Q: What does r2SCAN give for the Zr-Rh-Pt compound Zr<sub>4</sub>RhPt [Cmmm, #65]?
A: The interband ε2 (3 eV) is 15 and the interband ε2 (5 eV) is 11.

Q: What does r2SCAN give for Cu4Ag [Pmmn]?
A: The interband ε2 (3 eV) is 5.8 and the interband ε2 (5 eV) is 5.1.

Q: What does r2SCAN give for La<sub>6</sub>Ni<sub>6</sub>P<sub>17</sub> (lanthanum nickel phosphide) [I-43m, #217]?
A: The interband ε2 (0.5 eV) is 16, the interband ε2 (0.75 eV) is 9.0, the interband ε2 (1 eV) is 8.6, the interband ε2 (1.25 eV) is 8.8, the interband ε2 (1.5 eV) is 10 and the interband ε2 (2 eV) is 15.

Task: estimate the r2SCAN result for the Au-In-Bi compound Au<sub>3</sub>InBi [P2<sub>1</sub>/m, #11].
Answer: interband ε2 (3 eV) 9.8 and interband ε2 (5 eV) 5.2

Task: estimate the r2SCAN result for the Pd-Pt-Au compound PdPt<sub>4</sub>Au<sub>4</sub> [I4/mmm, #139].
Answer: interband ε2 (3 eV) 10 and interband ε2 (5 eV) 4.9

Task: estimate the r2SCAN result for the Zr-Tl-In compound Zr<sub>3</sub>TlIn<sub>2</sub> [P4/mmm, #123].
Answer: interband ε2 (3 eV) 17 and interband ε2 (5 eV) 12

Task: estimate the r2SCAN result for the Rh-Au-Zn compound RhAuZn<sub>2</sub> [I4/mmm, #139].
Answer: interband ε2 (3 eV) 8.9 and interband ε2 (5 eV) 7.5

Task: estimate the r2SCAN result for RbPtSi (rubidium platinum silicide) [Cmce, #64].
Answer: interband ε2 (0.5 eV) 22, interband ε2 (0.75 eV) 26, interband ε2 (1 eV) 31, interband ε2 (1.25 eV) 14, interband ε2 (1.5 eV) 12 and interband ε2 (2 eV) 7.6

Q: What does r2SCAN give for the In-Ga-Sn compound In<sub>6</sub>GaSn<sub>5</sub> [Immm, #71]?
A: The interband ε2 (0.5 eV) is 210, the interband ε2 (0.75 eV) is 166, the interband ε2 (1 eV) is 109, the interband ε2 (1.25 eV) is 68, the interband ε2 (1.5 eV) is 45 and the interband ε2 (2 eV) is 21.

Q: What does r2SCAN give for the Ho-Cu-In compound HoCuIn [P-62m, #189]?
A: The interband ε2 (0.5 eV) is 24, the interband ε2 (0.75 eV) is 44, the interband ε2 (1 eV) is 35, the interband ε2 (1.25 eV) is 30, the interband ε2 (1.5 eV) is 30 and the interband ε2 (2 eV) is 16.

Task: estimate the r2SCAN result for the Mg-Zn-Al compound Mg<sub>6</sub>ZnAl<sub>2</sub> [P-62m, #189].
Answer: interband ε2 (0.5 eV) 85, interband ε2 (0.75 eV) 57, interband ε2 (1 eV) 50, interband ε2 (1.25 eV) 63, interband ε2 (1.5 eV) 52 and interband ε2 (2 eV) 23

Q: What does r2SCAN give for the La-Al compound LaAl<sub>2</sub> [P6/mmm, #191]?
A: The interband ε2 (3 eV) is 12 and the interband ε2 (5 eV) is 9.5.

Task: estimate the r2SCAN result for the Ti-Cr-Co compound TiCrCo [Imma, #74].
Answer: interband ε2 (3 eV) 23 and interband ε2 (5 eV) 9.8

Q: What does r2SCAN give for Ag<sub>3</sub>BS<sub>4</sub> [Pmn2<sub>1</sub>, #31]?
A: The interband ε2 (0.5 eV) is 34, the interband ε2 (0.75 eV) is 16, the interband ε2 (1 eV) is 9.2, the interband ε2 (1.25 eV) is 5.5, the interband ε2 (1.5 eV) is 5.5 and the interband ε2 (2 eV) is 2.0.

Q: What does r²SCAN+rVV10 give for 1T-CrSe<sub>2</sub>?
A: The interband ε2 (3 eV) is 10 and the interband ε2 (5 eV) is 7.8.

Task: estimate the r2SCAN result for MgTi3Pd12 [P4/mmm].
Answer: interband ε2 (3 eV) 26 and interband ε2 (5 eV) 6.1